Simulation summary

Formula & Space group & Functional & Maximum local magnetic moment [μ_B] & μ0M [T] & Absolute value of the spin polarization at EF [%] & Lowest energy among non-FM spin configurations, referenced to FM [meV per magnetic atom] \\
\hline
trigonal Fe4CoSi & P3m1 & DFT-r2SCAN & 2.82 & 1.96 & 48 & 71 \\